Calculated properties

* interface between Ti0.8Ga0.2O1.9 and GaN: DFT (r2SCAN) (remark: a learned potential made the glass) density of the insulating layer 3.48 g cm⁻³, optical dielectric constant of the insulator 4.27
* ZnTe(110) [F-43m]/Cs2PbCl6(110) [Fm-3m] interface: r2SCAN+rVV10 with HSE06 band edges Ev(ZnTe) - Ev(Cs2PbCl6) 1.93 eV, Ec(ZnTe) - Ec(Cs2PbCl6) 1.54 eV
* TaP(101) [I41md]/WSe2(0001) [P63/mmc] interface: r2SCAN+rVV10 minimum distance across the interface d_min 2.94 Å, interface dipole Δ 0.337 eV
* La4Ti3O12(01-12) [R-3] covered by V3B2(100) [P4/mbm]: r2SCAN+rVV10 with HSE06 band edges (remark: this method failed a lab check: a barrier's change between two metals on one substrate) φBn 0.532 eV, φBp 3.96 eV
* NbSi2(10-10) [P6222]/K2PtCl6(110) [Fm-3m] interface: r2SCAN+rVV10 minimum distance across the interface d_min 2.40 Å, interface dipole Δ -1.72 eV
* ZrTe(11-20) [P-6m2]/ZnSiO3(110) [C2/c] interface, fit 2: r2SCAN+rVV10 (remark: this method failed a lab check: work of separation) work of separation W_sep 1.23 J/m²
* AuSn(0001) [P63/mmc]/Sb2AsS2(20-1) [C2/m] interface: r2SCAN+rVV10 minimum distance across the interface d_min 2.55 Å, interface dipole Δ -0.0563 eV
* zinc telluride (ZnTe): hybrid DFT (HSE06) p-type Fermi surface complexity factor calculated with the HSE06 hybrid functional 2.0, mh* in the lightest direction (HSE06) 0.46 mₑ, largest eigenvalue of the HSE06 hole effective mass tensor 0.46 mₑ, min[E_VB1(k) − E_VB2(k)] for the top two valence bands near the VBM (HSE06) 0.00 eV, assured Nv*K* for holes (HSE06) 2.0, assured valence-band density of states effective mass at the HSE06 level 0.73 mₑ